First-principles data

Within r2SCAN+D4, a neutral H interstitial in β-silylpotassium (space group Pnma) (40-atom host supercell, chemical potentials taken from the elemental phases) (remark: doubtful: it includes the strain energy of another functional's geometry) is found to have a formation enthalpy of 0.82 eV.
cubic barium copper silicide BaCuSi (space group P2₁3) was studied in r2SCAN, where its lattice constant a equals 6.616 angstrom.
Within PBEsol, a neutral O vacancy in CaWO4 (space group C2/c) (24-atom cell, from the pure elements) is found to have a formation enthalpy of 5.54 eV.
The (010) surface of YHf5N6 (space group C2/m) (9.6 Å film) was studied in vdW-DF-cx, where its E_vac − EF equals 2.98 eV.